Calculated properties

According to PBEsol, Ru3Rh2Al5 (P4/mmm) (-1% biaxial strain in the (100) plane) has a total energy per atom referenced to zero strain of 3.104 meV/atom and an average of the two in-plane principal stresses (tension taken as positive) of -3.824 GPa.
According to PBEsol, triclinic As2BaCdO7 (P-1, No. 2) ((001) plane strained biaxially by -1.5%) has a total energy per atom referenced to zero strain of 2.888 meV/atom and an average of the two in-plane principal stresses (tension taken as positive) of -1.971 GPa.
At the PBEsol level, cubic germanium monotelluride (Fm-3m, No. 225) ((001) plane strained biaxially by +3%) (remark: doubtful) shows a total energy per atom referenced to zero strain of 21.89 meV/atom.
At the CHGNet 0.3.0 (machine-learned potential) level, a 2D form of HfSe2Te2Zr (under an in-plane biaxial strain of +3%) shows a total energy per atom referenced to zero strain of 5.650 meV/atom and a mean normal membrane stress (tension positive) of 0.679 N/m.
According to LDA, rhombohedral BiSbSe3 (R3m, No. 160) (uniaxial [11-20] strain of -0.5%) has a total energy per atom referenced to zero strain of 0.161 meV/atom and a uniaxial stress σ (positive in tension) of -0.375 GPa.
At the PBEsol level, trigonal BInSb2 (P3m1, No. 156) (+1.6% biaxial strain parallel to (11-20), zero out-of-plane strain) (remark: doubtful) shows a total energy per atom referenced to zero strain of 5.623 meV/atom.
According to PET-MAD-S 1.6 (machine-learned potential), monoclinic Cd6Hg2MgTe10Zn (Pm, No. 6) ((001) plane strained biaxially by -2%) has a total energy per atom referenced to zero strain of 6.011 meV/atom and an average of the two in-plane principal stresses (tension taken as positive) of -1.435 GPa.
According to PET-OMat-S (machine-learned potential), monoclinic Li3NbO8V3 (C2/m, No. 12) ((001) plane strained biaxially by -3%) has a total energy per atom referenced to zero strain of 15.19 meV/atom and an average of the two in-plane principal stresses (tension taken as positive) of -7.766 GPa.
At the PET-MAD-S 1.6 (machine-learned potential) level, monoclinic Cd4SSe2Te (Cm, No. 8) (-3% uniaxial deformation along [010], cell otherwise fixed) shows a total energy per atom referenced to zero strain of 6.099 meV/atom and a uniaxial stress σ (positive in tension) of -2.247 GPa.
At the PBE level, a 2D form of Sb2SeTe2 (under an in-plane biaxial strain of +2%) shows a total energy per atom referenced to zero strain of 5.668 meV/atom and a mean normal membrane stress (tension positive) of 1.441 N/m.
At the SevenNet-l3i5 (machine-learned potential) level, InAl4P5 (R3m) (-3% uniaxial strain along [0001]) shows a total energy per atom referenced to zero strain of 8.423 meV/atom and a uniaxial stress σ (positive in tension) of -4.068 GPa.
According to MACE-MPA-0 (machine-learned potential), LuSc2N3 (Immm) (+2.4% uniaxial strain along [001], other dimensions held) has a total energy per atom referenced to zero strain of 8.755 meV/atom and a uniaxial stress σ (positive in tension) of 9.459 GPa.
According to PET-OMat-S (machine-learned potential), BaCrO2 (P4/mmm) (-3% biaxial strain in the (001) plane, other dimensions held) has a total energy per atom referenced to zero strain of 27.83 meV/atom and an average of the two in-plane principal stresses (tension taken as positive) of -9.735 GPa.
At the PBEsol level, tetragonal HfO7Sr3Ti (I4mm, No. 107) (+2.4% biaxial strain parallel to (001), zero out-of-plane strain) shows a total energy per atom referenced to zero strain of 16.06 meV/atom and an average of the two in-plane principal stresses (tension taken as positive) of 7.558 GPa.
At the PET-MAD-S 1.6 (machine-learned potential) level, tetragonal PbSn4Te5 (I4/mmm, No. 139) ((100) plane strained biaxially by +1%) shows a total energy per atom referenced to zero strain of 1.351 meV/atom and an average of the two in-plane principal stresses (tension taken as positive) of 0.662 GPa.
At the PET-OMat-S (machine-learned potential) level, MoV3Se8 (C2/m) (-0.8% biaxial strain in the (001) plane) shows a total energy per atom referenced to zero strain of 1.133 meV/atom and an average of the two in-plane principal stresses (tension taken as positive) of -1.204 GPa.
According to PET-MAD-S 1.6 (machine-learned potential), orthorhombic O4RuW (Cmmm, No. 65) (+2.4% biaxial strain parallel to (001), zero out-of-plane strain) has a total energy per atom referenced to zero strain of 19.62 meV/atom and an average of the two in-plane principal stresses (tension taken as positive) of 11.34 GPa.
At the PBEsol level, CuPt-ordered AsIn2P (+1% uniaxial deformation along [0001], cell otherwise fixed) shows a total energy per atom referenced to zero strain of 0.893 meV/atom and a uniaxial stress σ (positive in tension) of 1.100 GPa.
According to PET-MAD-S 1.6 (machine-learned potential), orthorhombic Cl2CsIn (Cmcm, No. 63) (strained +1.5% in shear between [100] and [001]) has a total energy per atom referenced to zero strain of 0.090 meV/atom and a τ of 0.043 GPa.
At the SevenNet-0 (machine-learned potential) level, tetragonal NbO6RuSr2 (P4/mmm, No. 123) ((110) plane strained biaxially by +0.8%) shows a total energy per atom referenced to zero strain of 1.250 meV/atom and an average of the two in-plane principal stresses (tension taken as positive) of 1.868 GPa.
At the PBEsol level, GeSi7 (R3m) (-1.5% biaxial strain in the (0001) plane) shows a total energy per atom referenced to zero strain of 6.349 meV/atom and an average of the two in-plane principal stresses (tension taken as positive) of -3.358 GPa.
At the PET-OMAD-S+D3(BJ) (machine-learned potential) level, trigonal HfS2Se2Zr (P-3m1, No. 164) ((0001) plane strained biaxially by -1%) shows a total energy per atom referenced to zero strain of 1.701 meV/atom and an average of the two in-plane principal stresses (tension taken as positive) of -1.316 GPa.
At the SevenNet-l3i5 (machine-learned potential) level, monoclinic Ni3PdSi4 (Pm, No. 6) (uniaxial [001] strain of +2.4%) shows a total energy per atom referenced to zero strain of 1.935 meV/atom and a uniaxial stress σ (positive in tension) of 2.050 GPa.
According to PBE+D3(BJ), Al2SeS (P-6m2) (-3.6% biaxial strain in the (0001) plane) has a total energy per atom referenced to zero strain of 25.18 meV/atom and an average of the two in-plane principal stresses (tension taken as positive) of -5.156 GPa.